| Compound | System | Method | Remark | Result |
|---|---|---|---|---|
| gas-phase dissociative electron attachment e⁻ + SiH3(OPh) → SiH3⁻ + OPh | - | CCSD(T)//ωB97X-D3(BJ) | not checked against measurements | thermochemical threshold energy at 0 K 2.62 eV |
| Mo(NtBu)2(NMe2)2 adsorbed on Si(100)-(2×1), with one H on each dimer atom | intact molecule, surface coverage 0.42 nm^-2 | HSE06-D3//r²SCAN+rVV10 | not checked against measurements | adsorption energy (negative if bound) -0.85 eV |
| gas-phase EI fragmentation pathway Bi(NH2)3 + e⁻ → [Bi(NH2)2]⁺ + NH2 + 2e⁻ | - | PBE0-D3(BJ)//ωB97X-D3(BJ) | not checked against measurements | thermochemical threshold energy at 0 K 9.00 eV |
| ZnO:Al (P6_3mc, N_Al = 8.8×10²⁰ cm⁻³, substitutional on 2.08% of the Zn sublattice) | periodic neutral impurities, r2SCAN lattice of the undoped host, spin-orbit coupling neglected | r2SCAN meta-GGA | the same calculation in HSE06 missed its lab check | Fermi level above the valence band edge 2.283 eV; rise of the absorption edge 1.167 eV; optical effective mass of the electrons 0.438 m_e; unscreened plasma energy 1.67 eV |
| α-cristobalite SiO2(101) with 4.9 single silanols per nm² | reaction O-AlMeCl* + H2O → O-AlCl(OH)* + CH4 (co-reactant's ligand exchange; following O-H* + AlMe2Cl → O-AlMeCl* + CH4; the grafted Al is bonded to one O and one OH of the surface), 1.63 nm² cell | r²SCAN+rVV10 | - | length of the new Al-O bond in the product 1.71 Å; length of the new H-O bond in the product 0.98 Å |
| amorphous InGaZnO4 with an unpassivated surface | etch step HCl(g) → Cl (on 2 Zn) + H (on 1 O) (HCl splitting its H-Cl bond, starting over Ga and O), 1.16 nm^2 surface supercell | rev-vdW-DF2//r²SCAN+rVV10 | not checked against measurements; one patch of a glass that a learned potential made | adsorption energy before reaction (negative if bound) -0.40 eV; reaction energy (from the separated reactants to the product) -2.28 eV |
| [Ni(C3H4N2)(H2O)5]²⁺ + C3H4N2 ⇌ [Ni(C3H4N2)2(H2O)4]²⁺ + H2O in water | ligand, in any protonation state: pyrazole | ωB97M-V/C-PCM//B3LYP-D4 with no outer waters | the same calculation in ωB97M-V/SMD missed its lab check | log10 of the binding constant at 25 °C 2.4 |
| Si0.5Ge0.5(100)(2×1) with two Cl per dimer (one on each atom) | etch step (*Ge)(*Si)GeCl2 + Cl2(g) → (*Si)GeCl3 + *GeCl (Cl2 breaking the Ge-Ge back bond; once the site has reacted with 1 Cl2), at the Ge that starts bonded to Cl at 2.18, Cl at 2.27, Si at 2.44 and Ge at 2.52 Å, whose 2.52 Å bond breaks, 1.22 nm² cell | HSE06-D3(BJ)//r²SCAN+rVV10 with a ωB97M-V cluster correction | r2SCAN+rVV10 missed its lab check on barriers; a lower path may exist; includes the strain of a crowded layer; one random arrangement of the alloy | activation barrier (from the adsorbed state) 0.83 eV; transition-state energy (relative to the separated reactants) 0.73 eV; reverse barrier 2.59 eV; overall barrier (largest rise from any state to a later one) 0.83 eV |